Crystal & Space group & System & Method & Electronic DOS in a window of about ±0.4 eV centered on the Fermi energy [states/eV per atom] \\
\hline
SrAl$_4$ & #139 & substitutional zinc on the aluminum site (Zn$_\text{Al}$) (4-fold site), 1 in 20 & PBEsol & 0.279 \\
NbMo2SnS8 & P-6m2 & - & PBE+D3(BJ) & 0.235 \\
ZrTiS2Se2 & Pm & Cl substituting for S (next to 1 Ti and 2 Zr), 1 in 8 & r²SCAN+D3(BJ) & 0.217 \\
B2 CaCd & - & - & revPBE & 0.704 \\